Computed values

[r2SCAN+rVV10] Ag(100) [Fm-3m]/RuTe2(100) [Pa-3] interface (remark: this method failed a lab check: work of separation): work of separation = 1.21 J/m2